Calculated properties

ωB97X-D3(BJ) run on gaseous GeH3Cl⁺, doublet, cation of: chlorogermane finished: largest H-Ge-H angle = 126 degrees